We ran r2SCAN-L on ZrInSeS (space group R3m, no. 160) and found that its volume is 24.9 Å³/atom.
We ran GGA-PBEsol on MgTiRhIn (space group F-43m) and found that its bulk modulus is 130 GPa.
When B20 RuGe ([110] axis strained by +1%, remaining dimensions unchanged) is calculated with SevenNet-0 (machine-learned potential) (remark: without LO-TO splitting), the top optical phonon is 225 cm-1.
When Ge<sub>4</sub>SF<sub>6</sub> (space group R3, no. 146) is calculated with SevenNet-l3i5+D3(BJ) (machine-learned potential), the lowest optical phonon at the zone centre (negative if imaginary) is 69.88 cm⁻¹.
When GaAl4N2P3 (space group I-4m2) (+0.8% biaxial strain in the (001) plane) is calculated with SG4 (remark: without LO-TO splitting), the top optical phonon is 566 cm-1.
When BaAu<sub>4</sub>ZnIn (space group I-4m2, no. 119) is calculated with SevenNet-l3i5 (machine-learned potential) (remark: without LO-TO splitting), the top optical phonon is 166 cm-1.
When VMn<sub>2</sub> (space group I4/mmm, no. 139) is calculated with BLYP, the volume is 11.9 Å³/atom.
When YMnIr<sub>2</sub>Al (space group I-4m2, no. 119) is calculated with GGA-PBEsol (remark: not the ground state), the transverse speed of sound in a polycrystal is 1.783 km/s and the elastic Debye temperature is 231.7 K.
We ran GGA-PBEsol on LuCuO2 (space group R-3m) and found that its energy of formation is -2.40 eV/atom.
We ran evGW0@PBEsol on CdGaAsS (space group R3m, no. 160) (+2% equibiaxial strain in (0001)) and found that its calculated band gap is 1.27 eV.
When MgCd<sub>5</sub>S<sub>2</sub>Te<sub>4</sub> (space group P3m1, no. 156) is calculated with evGW0@PBEsol, the calculated smallest direct gap is 0.918 eV.
When gallium(III) telluride (space group I4<sub>1</sub>md, no. 109) (-0.75% equibiaxial strain in (001)) is calculated with r²SCAN (remark: without LO-TO splitting), the top optical phonon is 256 cm-1.